- orthorhombic ZrVW (Imma): PET-OMat-S (machine-learned potential) volume 17.7 Å³ per atom